| compound | space group | system | method | remark | result |
|---|---|---|---|---|---|
| Pt4Zn3Ga3 | P2/m, no. 10 | - | PET-OMAD-S (machine-learned potential) | - | compression modulus 144 GPa |
| ordered Ta0.5Nb0.5P2 | Cm, no. 8 | uniaxial ε_[100] = +3.6%, ε_⊥ = 0 | AM05 | - | calculated band gap 0.00 eV |
| V4C3N | Pm-3m, no. 221 | - | DFT-r2SCAN | - | density of electronic states g(E) within roughly 0.2 eV on either side of the Fermi level 0.574 states/eV per atom |
| ordered ZnS0.5Se0.5 | P-4m2, no. 115 | (110) biaxial strain, ε = +2.4% | PBEsol+U | without LO-TO splitting | highest Γ-point phonon frequency 282 cm-1 |
| Nb2Se5 | I4/mmm, no. 139 | - | DFT-PBE | - | cell length a 6.833 Å; c lattice constant 12.02 Å; calculated density 3.437 g/cc; mean NN distance 2.453 Å; distance from selenium to the closest atom in its first coordination shell 2.404 Å; distance from selenium to the furthest atom in its first coordination sphere 2.489 Å |
| In2Al4N5Sb | P3m1 | -2% biaxial strain in the (0001) plane | rev-vdW-DF2 | - | cell length a 3.142 Å; c lattice constant 19.81 Å; calculated density 5.191 g/cc; mean NN distance 2.017 Å; distance from antimony to the closest atom in its first coordination shell 2.755 Å; distance from antimony to the furthest atom in its first coordination sphere 2.755 Å |
| ordered Ga0.5Al0.5N | P3m1, no. 156 | (0001) biaxial strain, ε = +0.5% | DFT-PBEsol | - | ε(0) 9.5 |
| MgCd5S6 | P31m | +2% uniaxial strain along [0001] | DFT-r2SCAN | - | calculated band gap 1.89 eV |